| Compound | Space group | Functional | Remark | E_f [eV atom⁻¹] |
|---|---|---|---|---|
| TlInClBr | P4mm | DFT-LDA | - | -0.97 |
| Zr2HfN3 | P-3m1, trigonal | GGA-PBE | doubtful: it includes the strain energy of another functional's geometry | -1.73 |
| Nb3Sr2BaO9 | P4/mmm, tetragonal | GGA-PBEsol | - | -2.99 |
| B2NAs | P-6m2, hexagonal | DFT-LDA | - | 0.62 |
| SnS2O6 | Pa-3 | GGA-PBE | - | -1.21 |
| LaSrRbTeO6 | F-43m, cubic | SCAN | doubtful: it includes the strain energy of another functional's geometry | -2.49 |
| Pt2RuMo3Si3 | P3m1, trigonal | GGA-PBE | - | -0.14 |
| AlYIn2N4 | Pm, monoclinic | GGA-PBEsol | - | -0.73 |